First-principles data

At the r2SCAN meta-GGA level, B on Al's site next to S on N's site in wurtzite AlN (P63mc) (charge -1, atom: S with 3 Al at 2.17 to 2.20 Å and 1 B at 2.72 Å, part of the defect) shows a ground-state partial charge on sulfur from Bader analysis of -1.62 e.